Simulation summary

At the LDA (VWN) level, NaLi$_{2}$LaP$_{2}$(10$\bar{1}$0) [P$\bar{3}$m1] (11.1-Å-thick slab) (remark: doubtful: it includes the strain energy of another functional's geometry) shows a surface energy per unit area of 1.3 J/m^2.
At the PET-OMat-S (machine-learned potential) level, cubic Zr$_{2}$C(0 0 1) (9.3-Å-thick slab) shows a surface energy per unit area of 1.5 J/m^2.
According to WC, AuO(1 1 0) [P2$_{1}$/c] (14.0-Å-thick slab) (remark: doubtful: it includes the strain energy of another functional's geometry) has a surface energy per unit area of 1.3 J/m^2.
At the WC level, TaRhGe(0 1 0) [Pnma] (3.8-Å-thick slab) (remark: doubtful: it includes the strain energy of another functional's geometry) shows a surface energy per unit area of 2.2 J/m^2.
According to r²SCAN, AuGa(1 0 0) [Pnma] (6.1-Å-thick slab) has a surface energy per unit area of 0.9 J/m^2.
At the HSEsol level, the (110) surface of IrRhZnSi [F-43m] (4.2 Å film) (remark: doubtful: it includes the strain energy of another functional's geometry) shows a surface energy per unit area of 1.9 J/m^2.
According to SevenNet-0 (machine-learned potential), NbV$_{4}$W$_{5}$(1 1 0) [P4/mmm] (6.5-Å-thick slab) has a surface energy per unit area of 3.8 J/m^2.
At the r²SCAN level, SrSn$_{4}$(1 1 0) [Cmcm] (13.7-Å-thick slab) shows a surface energy per unit area of 0.5 J/m^2.
According to PET-OMAD-S (machine-learned potential), the (110) surface of Ir8Cu [I4/mmm] (17.2 Å film) has a surface energy per unit area of 3.0 J/m^2.
At the EAM (force field) level, the (0001) surface of CoNi2 [P-3m1] (6.0 Å film) shows a surface energy per unit area of 1.8 J/m^2.
According to DFT-LDA, the (001) surface of ScPdGa [Pnma] (15.0 Å film) (remark: doubtful: it includes the strain energy of another functional's geometry) has a surface energy per unit area of 2.1 J/m^2.
At the HSE level, the (110) surface of Na4GaI5 [C2/m] (8.6 Å film) shows a surface energy per unit area of 0.2 J/m^2.
At the r2SCAN+D4+SOC level, CsHg$_{2}$GaTe$_{4}$(0 0 1) [I222] (4.7-Å-thick slab) (remark: doubtful: it includes the strain energy of another functional's geometry) shows a surface energy per unit area of 0.2 J/m^2.
According to PET-MAD-S 1.6 (machine-learned potential), W$_{3}$Al$_{8}$(1 0 0) [C2/m] (13.4-Å-thick slab) has a surface energy per unit area of 2.3 J/m^2.
At the DFT-LDA level, PtNi$_{2}$Ga(1 0 0) [I$\bar{4}$m2] (5.6-Å-thick slab) (remark: doubtful: it includes the strain energy of another functional's geometry) shows a surface energy per unit area of 2.3 J/m^2.
According to GGA-PBEsol, the (100) surface of La2Rh2Bi [P4/mbm] (3.8 Å film) has a surface energy per unit area of 1.1 J/m^2.